Within r2SCAN on HSE06 geometries, a Be substitutional on C (Be_C) in 4H-SiC (P63mc) (4H polytype, charge +1, spin 3/2, on the quasi-cubic site of C, about C3v symmetry, nucleus: C with 4 Si at 1.87 to 1.89 Å, 3.17 Å from the atom with the most spin, mean of 3 alike) (remark: this charge is never the stable one) is found to have a Voronoi atomic spin population ρ of 0.055 electrons.
The Lu–C complex (Lu_Hf–C_O) in baddeleyite-type HfO2 (charge +2, spin 1/2, on the O site with 3 Hf at a mean 2.08 Å, about C1 symmetry, nucleus: Hf with 6 O at 2.06 to 2.22 Å and 1 C at 2.30 Å, 2.3 Å from the atom with the most spin) was studied in DD-PBE0 on HSE06 geometries, where its Voronoi atomic spin population ρ equals 0.097 electrons.